Computed values

With RPBE ΔSCF on r²SCAN+rVV10 geometries, we obtain for a surface Mo atom (bonded to H and 10 Mo, and to Ta of the adsorbate; 0.1 Å above the adsorbate-free surface's top heavy atom) beside intact adsorbed Ta(NMe2)5 on adsorbate-free Mo(110) (coverage 0.89 per nm²) (remark: its lab check passed, but had no case like this; partly dissociated, with a bond stretched by over 18%; at best metastable, as a reacted form is lower) a Mo 3d5/2 BE (vs. E_F, one-point calibration to experiment) of 227.74 eV and a ΔE_B(Mo 3d5/2) relative to the substrate line of -0.16 eV.
With r²SCAN ΔSCF, we obtain for a Mo atom (bonded to 1 O at 2.14 Å, 8 Mo at 2.64 to 3.17 Å and 1 Nb at 3.13 Å; bonded to the added Nb; in the electrode's outer plane) at Nb on Al's site (2.1 Å into the amorphous Al2O3 from the electrode's outer plane) in a stack of amorphous Al2O3 between Mo(110) electrodes with 6.2 more O per nm² (remark: atoms' shifts narrowly missed their lab check; one small model of the interface; the stack has a lower, rebuilt form) a Mo 3d5/2 BE (vs. E_F, calibrated to one measured line) of 228.08 eV and a Mo 3d core-level shift relative to the mean binding energy inside the defect-free electrode of 0.01 eV.
Calculations on a Mo atom (in Cl4Mo; bonded to 4 Cl, and to Ru of the surface) of the adsorbed product of the step MoCl5 → MoCl4* + Cl* on adsorbate-free Ru(0001) (coverage 0.99 per nm²) with PBEsol ΔSCF on r²SCAN+rVV10 geometries (remark: its lab check passed, but had no case like this; its calibration, in a metal, may not carry over; the product may have lower forms; about the mean of a spin-split line; less sure for a transition metal in a compound) yield a Mo 3d5/2 BE (vs. E_F, one-point calibration to experiment) of 228.10 eV.
With RPBE ΔSCF on r²SCAN+rVV10 geometries, we obtain for a Mo atom (bonded to 5 Cl, and to 3 Ir of the surface) of intact adsorbed MoCl5 on adsorbate-free Ir(111) (coverage 0.98 per nm²) (remark: its lab check passed, but had no case like this; may be in another magnetic state; its calibration, in a metal, may not carry over; less sure for a transition metal in a compound) a Mo 3d5/2 BE (vs. E_F, one-point calibration to experiment) of 228.60 eV.
With RPBE ΔSCF on r²SCAN+rVV10 geometries, we obtain for a Mo atom (bonded to 4 N) of gaseous tetrakis(dimethylamido)molybdenum (Mo(NMe2)4) (isolated molecule) (remark: its lab check passed, but lacked some of these elements; its calibration, in a metal, may not carry over; less sure for a transition metal in a compound) an E_B(Mo 3d5/2) (E_vac = 0, calibrated to one experimental line) of 233.32 eV.
With r²SCAN ΔSCF on r²SCAN+rVV10 geometries, we obtain for a Mo atom (in ClMoO2; bonded to 2 O and Cl, and to O of the surface) of the adsorbed product of the step MoO2Cl2 → MoO2Cl* + Cl* on bare TiO2 anatase (101) surface (coverage 0.86 per nm²) (remark: its lab check passed, but had no case like this; its calibration, in a metal, may not carry over; the product may have lower forms; less sure, as electrons probably drifted into a level that the hole pulls down; functionals disagree widely; less sure for a transition metal in a compound) a Mo 3d5/2 binding energy (referenced to the vacuum level of the adsorbate-free surface, calibrated to one measured line) of 238.07 eV.
Calculations on a Mo atom (bonded to 6 C) of intact adsorbed Mo(CO)6 on bare Si(100), with buckled dimers (p(2×2)) (coverage 0.85 per nm²) with PBEsol ΔSCF on r²SCAN+rVV10 geometries (remark: its lab check passed, but had no case like this; its calibration, in a metal, may not carry over; at best metastable, as a reacted form is lower; less sure for a transition metal in a compound) yield a Mo 3d5/2 binding energy (referenced to the vacuum level of the adsorbate-free surface, calibrated to one measured line) of 233.34 eV.
Calculations on a Mo atom (bonded to 2 O and 2 Cl, and to O of the surface) of intact adsorbed MoO2Cl2 on Si0.5Ge0.5(100), with OH on each dimer's Si and H on its Ge, on alternate sides of the row (coverage 0.82 per nm²) with r²SCAN ΔSCF on r²SCAN+rVV10 geometries (remark: its lab check passed, but had no case like this; one random arrangement of the alloy; its calibration, in a metal, may not carry over; at best metastable, as a reacted form is lower; less sure, as electrons probably drifted into a level that the hole pulls down; functionals disagree widely; less sure for a transition metal in a compound) yield a Mo 3d5/2 binding energy (referenced to the vacuum level of the adsorbate-free surface, calibrated to one measured line) of 236.21 eV.
With r²SCAN ΔSCF on r²SCAN+rVV10 geometries, we obtain for a Mo atom (in C5MoO5; bonded to 5 C, and to 4 W of the surface) of reacted Mo(CO)6 (split into C5MoO5 (on W) and CO (on W)) on adsorbate-free W(110) (coverage 0.88 per nm²) (remark: its lab check passed, but had no case like this; its calibration, in a metal, may not carry over; other products may be lower; less sure for a transition metal in a compound) a Mo 3d5/2 BE (vs. E_F, one-point calibration to experiment) of 227.70 eV.